At the DFT (r2SCAN) level, 4H-gold (P6₃/mmc) shows a temperature coefficient of resistivity at 300 K of 0.34 % per K, an electrical resistivity at 77 K of 0.71 micro-ohm cm, an electrical resistivity ρ at 300 K of a 8 nm wire oriented along the most favourable of the three axes of 9.7 micro-ohm cm, a 300 K current-weighted mean free path of conduction electrons of 28 nm, a Drude scattering time τ at 300 K of 19 fs and an electronic contribution to the thermal conductivity at 300 K (Wiedemann–Franz law) of 230 W/(m·K).

At the DFT (r2SCAN) level, Sr₃Pd₄Ge₄ (strontium palladium germanide) (Immm) shows a temperature coefficient of resistivity at 300 K of 0.35 % per K, an electrical resistivity at 77 K of 8.8 micro-ohm cm, an electrical resistivity ρ at 300 K of a 8 nm wire oriented along the most favourable of the three axes of 40 micro-ohm cm, a 300 K current-weighted mean free path of conduction electrons of 4.9 nm, a Drude scattering time τ at 300 K of 7.6 fs and an electronic contribution to the thermal conductivity at 300 K (Wiedemann–Franz law) of 17 W/(m·K).

At the PBEsol+SOC level, BaPtSn₃ intermetallic (I4mm) shows a temperature coefficient of resistivity at 300 K of 0.35 % per K, an electrical resistivity at 77 K of 4.7 micro-ohm cm, an electrical resistivity ρ at 300 K of a 8 nm wire oriented along the most favourable of the three axes of 48 micro-ohm cm, a 300 K current-weighted mean free path of conduction electrons of 11 nm, a Drude scattering time τ at 300 K of 14 fs and an electronic contribution to the thermal conductivity at 300 K (Wiedemann–Franz law) of 32 W/(m·K).

According to DFT (r2SCAN), Pt₇Sb (platinum antimonide) (Fm-3m) has a temperature coefficient of resistivity at 300 K of 0.34 % per K, an electrical resistivity at 77 K of 13 micro-ohm cm, an electrical resistivity ρ at 300 K of a 8 nm wire oriented along the most favourable of the three axes of 67 micro-ohm cm, a 300 K current-weighted mean free path of conduction electrons of 2.3 nm, a Drude scattering time τ at 300 K of 6.1 fs and an electronic contribution to the thermal conductivity at 300 K (Wiedemann–Franz law) of 13 W/(m·K).